Compound  Space group  Functional  Result
tetragonal Ir4ZrY3  P4/mmm  DFT-r2SCAN  C11 197 GPa; C12 119 GPa; C13 127 GPa; C33 222 GPa; C44 57.9 GPa; C66 54.9 GPa
tetragonal Ga5RuMg  P4/mmm  DFT-r2SCAN  Ga–Ga nearest-neighbor distance 2.53 angstrom; nearest-neighbour bond length d(Ru–Ga) 2.58 angstrom; nearest-neighbour bond length d(Mg–Ga) 2.79 angstrom